First-principles data

With PBEsol ΔSCF on r2SCAN+rVV10 geometries, we obtain for a C atom (in C4H12NSi; bonded to 3 H and C; one of 2 alike) of the adsorbed product of the step SiH2(NEt2)2 → SiH2(NEt2)* + NEt2* on clean wurtzite ZnO(10-10) (surface coverage 0.75 nm⁻²) (remark: its lab check passed, but had no case like this; the product may have lower forms) a BE(C 1s) relative to E_vac of the surface prior to adsorption (single-line experimental calibration) of 290.29 eV.
With HSE06 ΔSCF on r2SCAN+rVV10 geometries, we obtain for a C atom (bonded to 3 H and C) of intact adsorbed acetic acid on fluorine-terminated anatase TiO2(101) with 5.2 terminal and 5.2 bridging F atoms per square nanometre (surface coverage 0.86 nm⁻²) (remark: its lab check passed, but had no case like this) a BE(C 1s) relative to E_vac of the surface prior to adsorption (single-line experimental calibration) of 291.84 eV.
Calculations on a C atom (bonded to 3 H and O; one of 4 alike) of intact adsorbed Hf(OMe)4 on amorphous SiO2 bearing 4.1 fluorine atoms per square nanometer (surface coverage 0.69 nm⁻²) with PBEsol ΔSCF on r2SCAN+rVV10 geometries (remark: its lab check passed, but had no case like this; one small patch, and a learned potential made the glass; the surface is metastable, as it has a lower form; at best metastable, as a reacted form is lower) yield a BE(C 1s) relative to E_vac of the surface prior to adsorption (single-line experimental calibration) of 292.28 eV.
With PBEsol ΔSCF on r2SCAN+rVV10 geometries, we obtain for a C atom (in CH3; bonded to 3 H, and to Si of the surface) of reacted Hf(MeCp)2Me(OMe) (split into C13H17ClHfO (with Cl from the slab, with no bond to the surface) and CH3 (on Si)) on Cl-covered Si(100)-p(2×1) with all dimers doubly occupied (one Cl per dimer Si) (surface coverage 0.42 nm⁻²) (remark: its lab check passed, but had no case like this; other products may be lower) a BE(C 1s) relative to E_vac of the surface prior to adsorption (single-line experimental calibration) of 288.96 eV.
With PBEsol ΔSCF on r2SCAN+rVV10 geometries, we obtain for a C atom (in C4H10O3P; bonded to 2 H and 2 C; one of 2 alike) of reacted BuPO3H2 (split into C4H10O3P (on Hf) and H (on O)) on amorphous HfO2 with 6.7 OH per nm² (coverage 0.42 per nm²) (remark: its lab check passed, but had no case like this; one small patch, and a learned potential made the glass; other products may be lower) a BE(C 1s) relative to E_vac of the surface prior to adsorption (single-line experimental calibration) of 289.82 eV.
With PBEsol ΔSCF on r2SCAN+rVV10 geometries, we obtain for a C atom (bonded to H and 2 C, and to Ge of the surface; one of 2 alike) of intact adsorbed Ru(EtCp)2 on pristine p(2×2)-reconstructed Ge(100) with buckled dimers (surface coverage 0.78 nm⁻²) (remark: its lab check passed, but had no case like this; partly dissociated, with a bond stretched by over 18%) a BE(C 1s) relative to E_vac of the surface prior to adsorption (single-line experimental calibration) of 289.15 eV.
Calculations on a C atom (bonded to 3 H and C; one of 6 alike) of intact adsorbed SiH2(NHtBu)2 on bare, unpassivated (001) surface of the C54 polymorph of TiSi2 (surface coverage 0.64 nm⁻²) with RPBE ΔSCF on r2SCAN+rVV10 geometries (remark: its lab check passed, but had no case like this; the thin slab distorts; the surface is metastable, as it has a lower form; at best metastable, as a reacted form is lower; the hole is probably overscreened in this small cell) yield a C 1s BE (vs. E_F, one-point calibration to experiment) of 285.43 eV.
Calculations on a C atom (bonded to N and 3 C; one of 2 alike) of intact adsorbed W(NtBu)2(NMe2)2 on pristine Mo(110) (surface coverage 0.65 nm⁻²) with r2SCAN ΔSCF on r2SCAN+rVV10 geometries (remark: its lab check passed, but had no case like this; partly dissociated, with a bond stretched by over 18%; at best metastable, as a reacted form is lower) yield a C 1s BE (vs. E_F, one-point calibration to experiment) of 285.94 eV.